Simulation summary

When Pt3Re (I4/mmm, no. 139) is calculated with DFT-LDA (remark: without LO-TO splitting), the highest-frequency Γ mode without LO–TO splitting is 195 cm-1.
We ran DFT (PBEsol) on scandium tantalate (I-4m2, no. 119) (remark: without LO-TO splitting) and found that its highest-frequency Γ mode without LO–TO splitting is 676 cm-1.